{"formula": "O vacancy with added 2 F near the interface of SiO2 on Si0.75Ge0.25(001) strained to Si", "case": "0.3 angstroms inside the Si0.75Ge0.25 from interface 1", "xc": "HSE06", "remark": "one site in one model; one charge is only metastable; includes a wider rearrangement of the stack; this method missed its lab check", "transition level above valence band of Si0.75Ge0.25 (+2/+1) [eV]": -0.04, "transition level above valence band of Si0.75Ge0.25 (+2/0) [eV]": -0.74, "transition level above valence band of Si0.75Ge0.25 (+1/0) [eV]": -1.44}